Calculated properties

Compound, Space group, System, Method, Remark, Result, experimental value
Au2ZnSnSe4, "Ama2, orthorhombic", -, PET-OMAD-S (machine-learned potential), -, atomic volume 26 A^3/atom, -
GeSiN2O, "Cc, monoclinic", (100)-plane biaxial strain: +1.5%, LDA, -, conduction-band effective mass 0.46 m₀, -
Sr2HfSnO6, "P4/m, tetragonal", under uniaxial strain of +1.6% in the [100] direction, GGA-PBE, -, "hole effective mass m_h* harmonically averaged over directions 1.197 m₀; energy difference ΔE with respect to the unstrained lattice 2.100 meV per atom; σ (uniaxial, tension positive) 3.141 GPa", -
GeSe, -, two-dimensional crystal, LDA, -, electron affinity χ 3.6 eV, -
HgTe, "F-43m, cubic", -, GGA-PBEsol, -, compression modulus 42 GPa, bulk modulus 42.3 GPa (zincblende)
GeSi4, R3m, +3.38% shear strain between [11-20] and [1-100], GGA-PBEsol, -, computed energy gap 0.2 eV, "Si0.8Ge0.2 (alloy, amorphous): optical gap 1.62 eV (film, hydrogenated (a-Si1-xGex:H), glow discharge)"
6H-SiC, P63mc, started as P63mc, PBE+D3, -, v_t (polycrystal) 7.782 km/s; θ_D^el 1168 K, "Debye temperature 1200 K (6H, 300 K); SiC (phase not stated): transverse speed of sound 7.54 km/s (ceramic, armour-grade tile, density 3.152 g/cm3, ultrasonic)"
ordered YGaAl0.5In0.5N3, "P1, triclinic", under uniaxial strain of +0.75% in the [001] direction, PET-OMAD-S (machine-learned potential), -, "energy difference ΔE with respect to the unstrained lattice 0.343 meV per atom; σ (uniaxial, tension positive) 1.060 GPa", -
Zn3As2, "Pn-3m, cubic", -, LDA, doubtful, "near-Fermi-level density of states (DOS, window half-width ≈ 0.2 eV) 0.174 states/eV per atom", -
PbFe2SnO6, R3, -2.4% uniaxial strain along [0001], PET-OMat-S (machine-learned potential), -, atomic volume 12 A^3/atom, -
MgCd2PAs, "P3m1, trigonal", -, LDA, -, elastic constant C44 26.18 GPa, -
tetragonal ZrO2, -, (001)-plane biaxial strain: +2.4%, GW (G0W0@PBE), -, computed lowest direct band-gap energy E_dir 5.093 eV, "ZrO2 (tetragonal, P42/nmc): smallest direct gap 5.87 eV (film, nanostructure, 5 nm layers in Al2O3 nanolaminate, Al2O3 absorption subtracted, optical transmission and reflection)"
V3Sn, "P6_3/mmc, hexagonal", at the lattice parameters of Ti3Sn, GGA-PBE, -, "near-Fermi-level density of states (DOS, window half-width ≈ 0.2 eV) 1.416 states/eV per atom", -
ordered Mg0.4Zn0.6O, "R3m, rhombohedral", at p = 3 GPa, MACE-MPA-0 (machine-learned potential), -, atomic volume 12 A^3/atom, -
WRuO4, "Cmmm, orthorhombic", (100)-plane biaxial strain: -0.75%, GGA-PBEsol, -, atomic volume 11 A^3/atom, -
Al8NAs4Sb3, P3m1, -, GGA-PBEsol, -, "near-Fermi-level density of states (DOS, window half-width ≈ 0.4 eV) 0.086 states/eV per atom", -
CuCoNi, "I4mm, tetragonal", -, r²SCAN, -, "near-Fermi-level density of states (DOS, window half-width ≈ 0.2 eV) 0.717 states/eV per atom; mean Fermi velocity ⟨v_F⟩ 3.764 10⁵ m/s; electron spin polarization in an energy window around E_F -56.98 %; maximum site-projected spin moment 1.906 Bohr magnetons", -
HfZr2MoO8, "Pmm2, orthorhombic", -, r²SCAN, -, computed energy gap 1.2 eV, -
In2WO6, "P4_2/mnm, tetragonal", (001)-plane biaxial strain: -2%, GGA-PBE, -, strain along the (001) plane normal 1.465 %, -
NbCo2, "P6_3/mmc, hexagonal", -, GGA-PBEsol, -, formation energy -0.2 eV/atom, NbCo2 (Fd-3m): formation enthalpy -13.7 kcal/mol (298 K)
ordered Si0.5Ge0.5, "Pm, monoclinic", -, PET-OMat-S (machine-learned potential), -, θ_D^el 434.9 K, -
SiO2, "P6_222, hexagonal", at p = 10 GPa, GGA-PBE, -, conduction-band effective mass 0.53 m₀, "SiO2 (amorphous): electron mass 0.5 m_e (film, tunnelling effective mass, thermally grown thin oxide, Fowler-Nordheim tunnelling)"
W3Mo5N8, P-6m2, -0.75% uniaxial strain along [0001], GGA-PBEsol, -, atomic volume 10 A^3/atom, -
ordered BeZn0.5Cd1.5Te3, "P1, triclinic", -, SevenNet-0+D3(BJ) (machine-learned potential), -, formation energy -0.3 eV/atom, -
ordered W0.5Mo0.5O2, "Cm, monoclinic", at p = 2 GPa, PBE+D3(BJ), -, computed energy gap 0.8 eV, -
TiNbC2, "P6_3mc, hexagonal", -, r²SCAN, -, "near-Fermi-level density of states (DOS, window half-width ≈ 0.2 eV) 0.436 states/eV per atom", -
YSc2InN4, "R3m, rhombohedral", -, GGA-PBE, -, atomic volume 13 A^3/atom, -
ordered Ga0.75Al0.25P, "Pmm2, orthorhombic", under uniaxial strain of -3% in the [001] direction, GGA-PBE, -, unit cell dimension a 3.932 Å; cell length b 7.861 Å; unit cell dimension c 5.336 Å; crystal density 3.625 g/cm³; average nearest-neighbour interatomic distance 2.373 Å; minimum first-shell coordination distance d_min of Al 2.370 Å, -
ZrWAs2O2, "Cm, monoclinic", at the lattice parameters of ZrWP2O2, GGA-PBE, -, average nearest-neighbour interatomic distance 2.117 Å; As-site bond distance averaged over the first neighbor shell 2.490 Å, -
ZrVSi2, Pmn21, -, GGA-PBEsol, -, "near-Fermi-level density of states (DOS, window half-width ≈ 0.2 eV) 0.668 states/eV per atom", -
SrZrO3, Imma, -, GGA-PBE, -, conduction-band effective mass 0.64 m₀, -
SmS, "Fm-3m, cubic", "+2% strain along [110], no Poisson relaxation", PET-OMat-S (machine-learned potential), -, "energy difference ΔE with respect to the unstrained lattice 3.469 meV per atom; σ (uniaxial, tension positive) 2.421 GPa", -